First-principles data

According to transition-state theory on HSE06-D3(BJ)//r²SCAN+rVV10, the reaction NH2* + H2S → SH* + NH3 (surface group's replacement) on amorphous Si3N4 with 4.3 NH2 and 4.3 NH per nm² (computational cell spanning 1.16 nm^2) (remark: not checked against measurements; a higher saddle may lie on the way; its edge-sharing tetrahedra may be unusually reactive; one patch of a glass that a learned potential made) has a log10(k/s⁻¹) from the adsorbed state at 300 °C of 2.5 and a log10(k/s⁻¹) from the adsorbed state at 400 °C of 3.8. According to transition-state theory on r²SCAN+rVV10, the reaction PHC(CH3)3* → PH* + H* + CH2C(CH3)2(g) (β-hydride elimination; the group's β H atom goes to a surface Ge atom that is two bonds from its site) at the two atoms of one dimer (Ge-PHC(CH3)3 and Ge-H) on otherwise clean 1 ML Ge/Si(001)-(2×1) (2.36 nm² simulation cell) (remark: not checked against measurements) has a log10 of the rate constant in s⁻¹ at 400 °C of -2.8, a log10 of the rate constant in s⁻¹ at 600 °C of 0.9, a log10 of the rate constant in s⁻¹ at 800 °C of 3.2 and a log10 of the rate constant in s⁻¹ at 1000 °C of 4.8.